Simulation summary

1. gaseous P(SiMe3)3: PBE0-D3(BJ) r(P-Si) between the central atom and the ligand 2.252 Å, partial charge on the central P from IAO population analysis -0.45 e, Bader charge of the central P atom -1.80 e
2. gaseous P(SiH3)3: PBE0-D3(BJ) r(P-Si) between the central atom and the ligand 2.247 Å, partial charge on the central P from IAO population analysis -0.34 e, Bader charge of the central P atom -1.70 e